Simulation summary

We ran DFT-r2SCAN on substitutional carbon on the oxygen site in rutile SnO2 [P42/mnm] (spin-polarized, total moment 1 μB at charge state +3 and 0 μB at charge state +2) (remark: it has rearranged away from the named sites; the same atoms are lower as another defect; one vibration describes it poorly; such values missed their lab check) and found that its Huang–Rhys factor S for relaxation in charge state +3 from the geometry of charge state +2 is 40, its ħω_eff, charge state q = +3, along the +3/+2 configuration coordinate is 46 meV and its ħω_eff, charge state q = +2, along the +3/+2 configuration coordinate is 21 meV.